HSE06 predicts that orthorhombic Pt3 Ta2 Zn3 (No. 26) (2 + 2 superlattice) has an electronic DOS in a window of about ±0.4 eV centered on the Fermi energy of 0.415 states/eV per atom.
rMS-RPBEl predicts that trigonal Au2 In2 Sb1 (No. 164) has an electronic DOS in a window of about ±0.4 eV centered on the Fermi energy of 0.388 states/eV per atom.